Computed values

At the r2SCAN meta-GGA level, tetragonal ZrTi₂Ag [No. 123] shows a modulus of elasticity in shear of 44.4 GPa, a Young's modulus of elasticity of 114 GPa, a Poisson's ratio of 0.29, a ρ_calc of 6.51 g/cm3, a hydrostatic bulk modulus of 89.9 GPa and an A^U of 2.0.
At the r2SCAN+rVV10 level, monoclinic K₂NpGeSe₄ [No. 10] shows an energy separation to the next valence band of the same spin of 0.20 eV.